Calculated properties

* B20 CoSi (space group P213), (001) surface, 8.9 Å film: RPBE theoretical energy band gap 0.00 eV
* 2H-aluminium phosphide, (101̄0)-oriented surface, 16.7 Å thin film: PET-MAD-S 1.6+D3(BJ) (machine-learned potential) surface energy per unit area 1.05 J m⁻²
* Sb2SeTe2, sheet: DFT-LDA (remark: doubtful) ionization potential 5.26 eV
* monoclinic MnFeAl₂F₁₀ (space group C2/m, monoclinic): r2SCAN+rVV10 highest spin moment of any atom 4.142 Bohr magnetons
* cubic Laves phase SrPd₂, cobalt at the palladium position (CoPd), 1/16 substitution: GGA-PBEsol substitution energy 1.72 eV
* rhombohedral MgScGaO₄ (space group R3m, rhombohedral): GGA-PBEsol a-axis lattice constant 3.297 Å, c-axis length 25.04 Å, theoretical density 4.289 g/cm³, average nearest-neighbor distance ⟨dNN⟩ 1.970 Å, shortest interatomic contact 1.904 Å
* gamma-cuprous iodide (space group F4̄3m, cubic), bromine at the iodine position (BrI), 1/16 substitution: SevenNet-l3i5 (machine-learned potential) substitution energy -0.08 eV
* orthorhombic RhWO₂S₂ (space group Cmmm, orthorhombic): GGA-PBEsol average volume per atom 14.0 Å3/atom
* ZrS2 (space group Pca21), (100) surface, 9.6 Å film: r2SCAN meta-GGA CBM depth below vacuum 2.96 eV
* trigonal CdHgZnS₃ (space group P3m1, trigonal): MACE-MPA-0 (machine-learned potential) lowest zone-centre optic mode frequency (negative when imaginary) 28.88 cm-1
* In2AsSb (space group P-4m2), Te substituting for As, 1 in 8: r2SCAN+rVV10 substitution energy 0.33 eV
* rhombohedral ordered InP₀.₅As₀.₅ (space group R3m, rhombohedral): PBE+D3(BJ) average volume per atom 27.5 Å3/atom